Calculated properties

## a single Mo adatom at an A step (with a square microfacet) of Pd(111)
transition-state theory on r2SCAN+rVV10 with PBEsol's prefactor results
remark: this method missed its lab check on barriers; the adatom is metastable, as it's lower once it enters or rearranges the surface; functionals disagree on its spin; the slab's magnetism may be an artefact; the prefactor is assumed, and may be tenfold off
Γex per path for step descent at 25 °C: 8.4e+09 s⁻¹
Γex per path for step descent at 100 °C: 3e+10 s⁻¹
Γex per path for step descent at 250 °C: 1.2e+11 s⁻¹

## isolated Au adatom on Ag(111) at an A step (square microfacet)
transition-state theory on PBEsol with r2SCAN+rVV10's prefactor results
remark: the same calculation in r2SCAN+rVV10 missed its lab check on barriers; the prefactor is assumed, and may be tenfold off
Γex per path for step descent at 25 °C: 3.1e+07 s⁻¹
Γex per path for step descent at 100 °C: 2.6e+08 s⁻¹
Γex per path for step descent at 250 °C: 2.9e+09 s⁻¹
Γex per path for step descent at 400 °C: 1.1e+10 s⁻¹

## isolated Fe adatom on Cu(111) at an A step (square microfacet)
transition-state theory on r2SCAN+rVV10 results
remark: this method missed its lab check on barriers; the prefactor is assumed, and may be tenfold off
Γex per path for step descent at 25 °C: 1.4e+06 s⁻¹
Γex per path for step descent at 100 °C: 2.4e+07 s⁻¹
Γex per path for step descent at 250 °C: 6.3e+08 s⁻¹
Γex per path for step descent at 400 °C: 3.9e+09 s⁻¹